Simulation summary

formula, symmetry, system, experiment, method, remark, result
tetragonal BaFe2Si2, I4/mmm, -, -, DFT (PBEsol), -, lowest optical phonon at the zone centre (negative if imaginary) 117.6 cm⁻¹
hawleyite (CdS), -, -, "band gap 2.42 eV (sphalerite, 298 K)", HSE06 hybrid DFT, -, theoretical widest gap near the Fermi level 2.131 eV; theoretical gap between filled and empty levels 2.131 eV
tetragonal WPt4Cu3 (100) surface, I4/mmm, 9.7 Å thick, -, BEEF-vdW, -, density of states within about 0.2 eV of the Fermi level 0.676 states/eV per atom
La2AuCu2, P4/mbm, "Cd substituting for Cu, 1 in 12", -, r2SCAN meta-GGA, -, density of states within about 0.4 eV of the Fermi level 0.777 states/eV per atom
orthorhombic K3H2F (100) surface, Immm, 7.7 Å thick, -, r²SCAN+rVV10, -, ionization potential 3.6 eV
rhombohedral CoPtF6, R-3, "point defect Ga_Co, 1/4 substitution", -, HSE06 hybrid DFT, "doubtful: the moment doesn't fit the electron count, so bands are partly filled on this k-mesh", theoretical widest gap near the Fermi level 1.781 eV; theoretical gap between filled and empty levels 0.000 eV; net spin moment of the cell 9 μB; largest spin moment on one atom 2.772 μB
trigonal Hf3STe5, P3m1, "point defect As_Te (site 5 of 5), 1/20 substitution", -, rVV10, -, density of states within about 0.4 eV of the Fermi level 0.248 states/eV per atom
FeNi2, I4/mmm, -, -, PET-OMat-S (machine-learned potential), -, bulk modulus 164 GPa